Cu₃In₂Sn₃ in R3̄m (on the lattice of Ag3In2Sn3) was studied in WC (remark: doubtful), where its density of states within about 0.2 eV of the Fermi level equals 0.364 states/eV per atom.

Within r²SCAN, Au2CuIn in Pmmn is found to have a density of states within about 0.2 eV of the Fermi level of 0.292 states/eV per atom.

Within optB88-vdW, Au2InSn4 in R-3m (remark: doubtful) is found to have a density of states within about 0.2 eV of the Fermi level of 0.438 states/eV per atom.

Within HSE06, CoWSb₂ in P6₃/mmc (remark: doubtful) is found to have a density of states within about 0.2 eV of the Fermi level of 0.353 states/eV per atom.

Within HSE12s, NiAgCu₂ in P2/m (+2% biaxial strain in the (100) plane, other dimensions held) is found to have a density of states within about 0.2 eV of the Fermi level of 0.278 states/eV per atom and a mean Fermi velocity of 9.297 10⁵ m/s.

Within HSE12s, ZrTi₂MoZn₂ in Cmmm (+1.5% uniaxial strain along [001]) is found to have a density of states within about 0.2 eV of the Fermi level of 0.752 states/eV per atom, an energy relative to the unstrained cell of 1.348 meV/atom and a uniaxial stress, positive in tension of 1.416 GPa.

Pd₆CoAl₂ in Fmmm was studied in PBEsol, where its density of states within about 0.2 eV of the Fermi level equals 0.833 states/eV per atom, its spin polarisation near the Fermi level equals -59.36 % and its largest spin moment on one atom equals 1.737 μB.

Within LAK, GeSe₃ in P2₁/m (-1.6% biaxial strain in the (001) plane) is found to have a density of states within about 0.2 eV of the Fermi level of 0.093 states/eV per atom.

Within r²SCAN, Ti6C3N in C2 (on the lattice of Zr6C3N) is found to have a density of states within about 0.2 eV of the Fermi level of 0.639 states/eV per atom.

Within PBEsol, SrMoO₃ in Imma (+1.5% uniaxial strain along [001]) (remark: doubtful) is found to have a density of states within about 0.2 eV of the Fermi level of 0.392 states/eV per atom.

ordered Sr₀.₅Ca₀.₅MgAg₂ in Pmm2 (+1.2% biaxial strain in the (010) plane) was studied in r2SCAN+rVV10, where its density of states within about 0.2 eV of the Fermi level equals 0.444 states/eV per atom.

Within LDA, 4H-Ag (-3% uniaxial strain along [0001], other dimensions held) is found to have a density of states within about 0.2 eV of the Fermi level of 0.275 states/eV per atom and a mean Fermi velocity of 13.51 10⁵ m/s.

HfMnC in P6̄2m was studied in LDA, where its density of states within about 0.2 eV of the Fermi level equals 0.519 states/eV per atom.

Within r2SCAN+rVV10, TiMn₂Te₆ in C2/m (+3% shear strain between [010] and [001]) is found to have a density of states within about 0.2 eV of the Fermi level of 0.499 states/eV per atom, a spin polarisation near the Fermi level of 43.77 % and a largest spin moment on one atom of 3.399 μB.

W₂Ge in P3̄1m was studied in TM, where its density of states within about 0.2 eV of the Fermi level equals 0.515 states/eV per atom.

Within PBEsol, Co₅Cu in P2/m (+3% biaxial strain in the (010) plane, other dimensions held) is found to have a density of states within about 0.2 eV of the Fermi level of 1.103 states/eV per atom, a spin polarisation near the Fermi level of -71.16 %, a largest spin moment on one atom of 1.669 μB and a mean in-plane stress, positive in tension of 13.11 GPa.

L21 Ni₂CuSn (+1.5% shear strain between [110] and [001]) was studied in HSEsol, where its density of states within about 0.2 eV of the Fermi level equals 0.357 states/eV per atom, its mean Fermi velocity equals 9.283 10⁵ m/s, its energy relative to the unstrained cell equals 0.951 meV/atom and its shear stress equals 1.623 GPa.

Within OFR2, HfNb₃Mo₂Ge₄ in Amm2 is found to have a density of states within about 0.2 eV of the Fermi level of 0.564 states/eV per atom.

Within HSE06, Mg₃La₄Ag in P4/mmm is found to have a density of states within about 0.2 eV of the Fermi level of 0.705 states/eV per atom.

Within vdW-DF-cx, Rh₃P₂ in P4̄m2 is found to have a density of states within about 0.2 eV of the Fermi level of 0.512 states/eV per atom.

Within LDA, La₂PdHgSb₂O₂ in P4̄m2 is found to have a density of states within about 0.2 eV of the Fermi level of 0.327 states/eV per atom.

Within AM05, InAu2Sb in P4/mmm is found to have a density of states within about 0.2 eV of the Fermi level of 0.405 states/eV per atom and a mean Fermi velocity of 10.48 10⁵ m/s.

Within rSCAN, Zr₂GeAsTe₂ in P4̄m2 is found to have a density of states within about 0.2 eV of the Fermi level of 0.306 states/eV per atom.

TiP in Fm3̄m was studied in TPSS, where its density of states within about 0.2 eV of the Fermi level equals 0.652 states/eV per atom and its mean Fermi velocity equals 5.133 10⁵ m/s.

SrMoF₆ in C2/m was studied in PBEsol, where its density of states within about 0.2 eV of the Fermi level equals 0.865 states/eV per atom, its spin polarisation near the Fermi level equals 100 % and its largest spin moment on one atom equals 1.674 μB.

Within PBEsol, TaMoIr₂Co₄ in Cmmm is found to have a density of states within about 0.2 eV of the Fermi level of 0.798 states/eV per atom, a spin polarisation near the Fermi level of 10.41 % and a largest spin moment on one atom of 0.175 μB.

CrAu3 in Pm-3m was studied in LDA, where its density of states within about 0.2 eV of the Fermi level equals 0.529 states/eV per atom, its mean Fermi velocity equals 4.484 10⁵ m/s, its spin polarisation near the Fermi level equals 3.89 %, its shear modulus (Hill average) equals 25.34 GPa, its Young's modulus (Hill average) equals 72.52 GPa and its elastic constant C11 equals 194.2 GPa.

Within revTPSS, IrCo in Pm3̄m (remark: not the ground state) is found to have a density of states within about 0.2 eV of the Fermi level of 1.461 states/eV per atom, a mean Fermi velocity of 3.357 10⁵ m/s, a spin polarisation near the Fermi level of -20.90 % and a largest spin moment on one atom of 2.056 μB.

CoRuNi₄Zn₂C₂ in I4/mmm was studied in WC, where its density of states within about 0.2 eV of the Fermi level equals 0.537 states/eV per atom.

Within HSE06, CuMo₈ in I4/mmm (+1% uniaxial strain along [110]) is found to have a density of states within about 0.2 eV of the Fermi level of 0.571 states/eV per atom, an energy relative to the unstrained cell of 0.795 meV/atom and a uniaxial stress, positive in tension of 1.773 GPa.

Within rMS-RPBEl, CaPtSb₂ in P4/nmm is found to have a density of states within about 0.2 eV of the Fermi level of 0.418 states/eV per atom.

Ag₄Au₄Al in Cm was studied in r²SCAN, where its density of states within about 0.2 eV of the Fermi level equals 0.276 states/eV per atom.